Computed values

| compound | symmetry | functional | remark | ω_max(Γ) [cm^-1] |
|---|---|---|---|---|
| silver thiophosphate (Ag3PS4) | P-43m | DFT-PBEsol | without LO-TO splitting | 466 |